First-principles data

Experiment gives Al1 C1 Cr2 (211 MAX phase, P63/mmc) a linear thermal expansion coefficient of 12.8 10⁻⁶/K (polycrystal, dilatometry). At the DFT (r2SCAN) level, Al1 C1 Cr2 (R3m) shows an average linear thermal expansivity at room temperature of 9.5 ×10⁻⁶ K⁻¹, a mean αL (300–1000 K) of 11.2 ×10⁻⁶ K⁻¹, a direction-averaged linear thermal expansivity at room temperature from a full quasi-harmonic calculation of 9.9 ×10⁻⁶ K⁻¹, an electronic contribution to the thermal expansion coefficient of 0.1 ×10⁻⁶ K⁻¹, a Gruneisen constant at room temperature of 1.54 and a (∂P/∂T)_V at room temperature of 4.5 MPa/K.